Crystal, Space group, Case, Theory, Remark, Result
Sr2Zn2O2SeS, No. 156, "O vacancy defect (VO), 1c site (2/3, 1/3, 0.94)", HSE06, further charges may be stable, (+2/+1) double donor level above the valence band 1.25 eV; (+2/+1) double donor level below the conduction band 1.85 eV; (+1/0) donor level above the valence band 1.63 eV; (+1/0) donor level below the conduction band 1.47 eV
ordered Mg0.25Zn0.75Se, No. 215, F atom occupying a Se lattice site (FSe), r²SCAN with HSE06 band edges, -, (+1/−1) transition level above the valence band 2.20 eV; (+1/−1) transition level below the conduction band 0.43 eV
RbBS3, No. 14, "N atom occupying a S lattice site (NS), reduced coordinates (0.06, 0.7, 0.87), position 4e", r²SCAN with HSE06 band edges, -, (+1/0) donor level above the valence band 0.47 eV; (+1/0) donor level below the conduction band 3.00 eV; (0/−1) acceptor level above the valence band 1.35 eV; (0/−1) acceptor level below the conduction band 2.12 eV
lutetium bismuth oxide (LuBi3O6), No. 148, "N atom occupying an O lattice site (NO), on the 18f position with (x, y, z) = (0.05, 0.2, 0.39)", r²SCAN with HSE06 band edges, further charges may be stable, (+1/−1) transition level above the valence band 0.96 eV; (+1/−1) transition level below the conduction band 2.49 eV
Ag2BeGeS4, I-4, Ge on Be's site, r²SCAN with HSE06 band edges, further charges may be stable, (+2/0) transition level above the valence band 1.24 eV; (+2/0) transition level below the conduction band 1.42 eV; (0/−2) transition level above the valence band 2.58 eV; (0/−2) transition level below the conduction band 0.08 eV
Ba2Y(CO3)2F3, No. 60, "Cl atom occupying an O lattice site (ClO), 8d: 0.09, 0.48, 0.89", r²SCAN with HSE06 band edges, further charges may be stable, (+1/−1) transition level above the valence band 3.99 eV; (+1/−1) transition level below the conduction band 3.37 eV
wolframite-type InNbO4, -, Nb self-interstitial (Nb_i), HSE06, -, (+5/+4) transition level above the valence band 2.67 eV; (+5/+4) transition level below the conduction band 2.21 eV; (+4/+3) transition level above the valence band 2.99 eV; (+4/+3) transition level below the conduction band 1.89 eV; (+3/+2) triple donor level above the valence band 2.99 eV; (+3/+2) triple donor level below the conduction band 1.89 eV
NdBi2O4Br, No. 123, Mg atom occupying a Nd lattice site (MgNd), HSE06, 4f levels left out, (+2/+1) double donor level above the valence band 0.56 eV; (+2/+1) double donor level below the conduction band 1.57 eV; (+1/−1) transition level above the valence band 0.71 eV; (+1/−1) transition level below the conduction band 1.42 eV